DFT results

a fit to the RPA's screening (on r2SCAN's bands) predicts that R-Nb2O5 (C2/m) has a range-separation parameter of the model dielectric function of 1.32 Å⁻¹.
a fit to the RPA's screening (on r2SCAN's bands) gives IrSbS (Pmn21, orthorhombic) a range-separation parameter of the model dielectric function of 1.38 Å⁻¹.